DFT results

1. Sn₂WTi (P3m1): DFT-r2SCAN theoretical density 8.23 g/cm^3, decomposition energy (negative if stable) 119 meV atom⁻¹, cohesive energy E_c 4.86 eV/atom, D(E_F) 0.33 per eV per atom
2. IrOsNb (I4₁/amd): DFT-r2SCAN average volume per atom 15.2 A^3/atom
3. SrCO₃ (P6₃/mmc): DFT-HSE06 calculated VBM–CBM gap 5.04 eV
4. WGa₂N₄ (R3̄): DFT-r2SCAN formation energy per atom -0.48 eV/atom
5. In₂SiO₅ (P2₁/c): DFT-r2SCAN average volume per atom 12.3 A^3/atom
6. IrNi₆ (C2/c): DFT-r2SCAN average volume per atom 11.2 A^3/atom
7. NbLi₃O₃ (Pmn2₁): DFT-r2SCAN formation energy per atom -2.28 eV/atom
8. PtLuRbTeO₇ (Ima2): DFT-PBEsol bulk modulus B 147 GPa